Within transition-state theory on optB88-vdW//r2SCAN+rVV10, the reaction N-H* + HfCl4 → N-HfCl3* + HCl on Si(100)(2×1) saturated with one NH$_2$/H pair per dimer (all NH$_2$ on one side of the row) (1.18 nm² slab cell, gas phase at 10 Pa) (remark: r2SCAN+rVV10 missed its lab check on sticking probabilities; the adsorbed by-product has given its proton to another atom; with estimated vibrations) is found to have a log10 of the net rate per site in s⁻¹, ignoring competing reactions (150 °C) of -7.0, a log10 of the net rate per site in s⁻¹, ignoring competing reactions (250 °C) of -2.6, a log10 of the net rate per site in s⁻¹, ignoring competing reactions (350 °C) of -0.8 and a log10 of the net rate per site in s⁻¹, ignoring competing reactions (450 °C) of -0.4.
Within r2SCAN+rVV10, MoO2Cl2 adsorbed on a full inhibitor layer of (dimethylamino)trimethylsilane (bound by SiMe3(NMe2) → SiC4H12N* + CH3*; 1.1 per nm²) on bare WC(0001), ending in W (0.88 nm² cell) is found to have a shortest distance from the molecule's O to the surface's W of 2.05 Å, a height of the precursor's Mo above the undisturbed layer's top heavy atom of -1.0 Å and a net Bader charge of the adsorbed molecule of -1.87 e.
Within transition-state theory on r2SCAN+rVV10, MoO2Cl2 adsorbed on a full inhibitor layer of 3-hexyne (bound by hexyne + H* → C6H11*; 2.7 per nm²) on amorphous WO$_3$ with 4.1 × 10¹⁴ OH/cm² (model of W native oxide) (1.46 nm² surface unit cell) (remark: not checked against measurements; one patch of a glass that a learned potential made; with estimated vibrations) is found to have a log10 of the rate constant of molecular desorption in s⁻¹ (250 °C) of 12.9.
The reaction C8H20NSi* + H2 → SiMe2(nBu)(NMe2) + H* at a full inhibitor layer of butyl(dimethylamino)dimethylsilane (bound by SiMe2(nBu)(NMe2) → SiC8H20N* + ½ H2; 2.0 per nm²) on clean W(110) (1.48 nm² surface unit cell) was studied in r2SCAN+rVV10, where its Bader charge of the reacting C atom at the transition state equals -1.00 e and its Bader charge of the reacting N atom at the transition state equals -1.45 e.